{"compound": "otherwise H-saturated 4H-SiC(0001)", "system": "reaction H(g) + CH3* → CH4(g) (abstraction by a radical) at a surface Si atom, a neighbouring Si bears H, 0.98 nm² cell", "method": "HSE06-D3(BJ)//r2SCAN+rVV10", "remark": "r2SCAN+rVV10 missed its lab check on barriers", "barrier height referenced to the adsorbed state [eV]": 0.98, "apparent barrier referenced to separated reactants [eV]": 0.96, "reverse barrier height with respect to the products in their adsorbed state [eV]": 1.85}
{"compound": "5-layer-thick WSe2 nanosheet stacked as AbA BcB CaC AbA BcB", "system": "sites lettered from the bottom, anions in capitals", "method": "rev-vdW-DF2", "remark": "not checked against measurements", "vdW gap d_vdW between layers 1 and 2 from the bottom (atomic plane to atomic plane) [angstrom]": 3.185, "vdW gap d_vdW between layers 2 and 3 from the bottom (atomic plane to atomic plane) [angstrom]": 3.185, "vdW gap d_vdW between layers 3 and 4 from the bottom (atomic plane to atomic plane) [angstrom]": 3.185, "vdW gap d_vdW between layers 4 and 5 from the bottom (atomic plane to atomic plane) [angstrom]": 3.185}